## orthorhombic Fe2CoNiGe8 (space group Immm, orthorhombic)
DFT-r2SCAN results
average distance d_avg from Ni to the 6 nearest atoms: 2.333 Å

## monoclinic Ni3MoAl2B4 (space group Cm, monoclinic)
DFT-r2SCAN results
average distance d_avg from Ni to the 6 nearest atoms: 2.180 Å
average distance d_avg from Mo to the 6 nearest atoms: 2.266 Å